Calculated properties

Compound; Symmetry; Theory; Result
ordered Ba0.5Sr0.5Ni2Si; P-6m2; r2SCAN; "ε2 at 0.5 eV excluding the intraband (Drude) term 6.7; ε2 at 0.75 eV excluding the intraband (Drude) term 8.0; ε2 at 1 eV excluding the intraband (Drude) term 8.9; ε2 at 1.25 eV excluding the intraband (Drude) term 13; ε2 at 1.5 eV excluding the intraband (Drude) term 12; ε2 at 2 eV excluding the intraband (Drude) term 10"
Sc2HfNi3; Cmmm; r2SCAN; "ε2 at 0.5 eV excluding the intraband (Drude) term 39; ε2 at 0.75 eV excluding the intraband (Drude) term 27; ε2 at 1 eV excluding the intraband (Drude) term 22; ε2 at 1.25 eV excluding the intraband (Drude) term 13; ε2 at 1.5 eV excluding the intraband (Drude) term 8.2; ε2 at 2 eV excluding the intraband (Drude) term 8.0"
MgAu2Al3; Pmc21; r2SCAN; "ε2 at 0.5 eV excluding the intraband (Drude) term 117; ε2 at 0.75 eV excluding the intraband (Drude) term 68; ε2 at 1 eV excluding the intraband (Drude) term 47; ε2 at 1.25 eV excluding the intraband (Drude) term 30; ε2 at 1.5 eV excluding the intraband (Drude) term 19; ε2 at 2 eV excluding the intraband (Drude) term 21"
Nd3MnBi5; P63/mcm; r2SCAN+rVV10; "ε2 at 0.5 eV excluding the intraband (Drude) term 64; ε2 at 0.75 eV excluding the intraband (Drude) term 41; ε2 at 1 eV excluding the intraband (Drude) term 21; ε2 at 1.25 eV excluding the intraband (Drude) term 21; ε2 at 1.5 eV excluding the intraband (Drude) term 23; ε2 at 2 eV excluding the intraband (Drude) term 22"
HfNi2Ir; P4/mmm; r2SCAN; "ε2 at 3 eV excluding the intraband (Drude) term 25; ε2 at 5 eV excluding the intraband (Drude) term 10"
HfRhCuSn; F-43m; r2SCAN; "ε2 at 0.5 eV excluding the intraband (Drude) term 0.01; ε2 at 0.75 eV excluding the intraband (Drude) term 0.03; ε2 at 1 eV excluding the intraband (Drude) term 3.2; ε2 at 1.25 eV excluding the intraband (Drude) term 33; ε2 at 1.5 eV excluding the intraband (Drude) term 49; ε2 at 2 eV excluding the intraband (Drude) term 16"
ScNiCu2; I-4m2; r2SCAN; "ε2 at 0.5 eV excluding the intraband (Drude) term 12; ε2 at 0.75 eV excluding the intraband (Drude) term 14; ε2 at 1 eV excluding the intraband (Drude) term 21; ε2 at 1.25 eV excluding the intraband (Drude) term 28; ε2 at 1.5 eV excluding the intraband (Drude) term 24; ε2 at 2 eV excluding the intraband (Drude) term 24"
Y6C3OS2; C2/m; r2SCAN; "ε2 at 3 eV excluding the intraband (Drude) term 5.3; ε2 at 5 eV excluding the intraband (Drude) term 6.4"
Ca2Mg3Ga2; C2/m; r2SCAN; "ε2 at 0.5 eV excluding the intraband (Drude) term 68; ε2 at 0.75 eV excluding the intraband (Drude) term 41; ε2 at 1 eV excluding the intraband (Drude) term 39; ε2 at 1.25 eV excluding the intraband (Drude) term 31; ε2 at 1.5 eV excluding the intraband (Drude) term 26; ε2 at 2 eV excluding the intraband (Drude) term 15"
ScO; Pmmn; r2SCAN; "ε2 at 3 eV excluding the intraband (Drude) term 2.4; ε2 at 5 eV excluding the intraband (Drude) term 3.0"
Sr2Pd3GaAl4; P-4m2; r2SCAN; "ε2 at 0.5 eV excluding the intraband (Drude) term 80; ε2 at 0.75 eV excluding the intraband (Drude) term 46; ε2 at 1 eV excluding the intraband (Drude) term 35; ε2 at 1.25 eV excluding the intraband (Drude) term 30; ε2 at 1.5 eV excluding the intraband (Drude) term 21; ε2 at 2 eV excluding the intraband (Drude) term 17"
SrNiSi3; I4mm; r2SCAN; "ε2 at 3 eV excluding the intraband (Drude) term 17; ε2 at 5 eV excluding the intraband (Drude) term 11"
Ni2CuAl3; P4/mmm; r2SCAN; "ε2 at 0.5 eV excluding the intraband (Drude) term 47; ε2 at 0.75 eV excluding the intraband (Drude) term 23; ε2 at 1 eV excluding the intraband (Drude) term 13; ε2 at 1.25 eV excluding the intraband (Drude) term 10; ε2 at 1.5 eV excluding the intraband (Drude) term 8.0; ε2 at 2 eV excluding the intraband (Drude) term 20"
Y3PdAl3Si2; P-62m; r2SCAN; "ε2 at 3 eV excluding the intraband (Drude) term 19; ε2 at 5 eV excluding the intraband (Drude) term 8.5"
YVFe2; P4/mmm; r2SCAN; "ε2 at 0.5 eV excluding the intraband (Drude) term 73; ε2 at 0.75 eV excluding the intraband (Drude) term 41; ε2 at 1 eV excluding the intraband (Drude) term 31; ε2 at 1.25 eV excluding the intraband (Drude) term 31; ε2 at 1.5 eV excluding the intraband (Drude) term 29; ε2 at 2 eV excluding the intraband (Drude) term 23"
La2RuSn4; Amm2; r2SCAN; "ε2 at 0.5 eV excluding the intraband (Drude) term 56; ε2 at 0.75 eV excluding the intraband (Drude) term 30; ε2 at 1 eV excluding the intraband (Drude) term 25; ε2 at 1.25 eV excluding the intraband (Drude) term 20; ε2 at 1.5 eV excluding the intraband (Drude) term 21; ε2 at 2 eV excluding the intraband (Drude) term 19"